Simulation summary

When Zr segregant at the Ta-terminated Rh(111)/WC-type TaN(0001) coincidence interface (most favorable segregation site, 1 solute per 1.00 nm², supercell with 16:13 surface cells, rotation angle 13.9°, in-plane strains in TaN of 1.5% and 1.5%) is calculated with r2SCAN (remark: an idealized interface, with no sites tried inside the TaN), the nearest Rh neighbour distance from the Zr solute is 2.67 angstrom, the q_Bader of the Zr solute is 1.71 e, the Hirshfeld magnetic moment of the Zr solute is 0.00 μB and the Voronoi cell volume of the Zr solute is 14.6 Å^3.